- wurtsalt ZnZrN2: r²SCAN with spin-orbit coupling Rashba contribution to the spin texture at the conduction band edge (r2SCAN) 77 %, fraction of the CBM spin texture along a single axis (r2SCAN) 88 %, r²SCAN-calculated overall uniaxial share of spin polarisation at the conduction band edge 37 %, valence-band-edge valley splitting calculated with r²SCAN 0.000 meV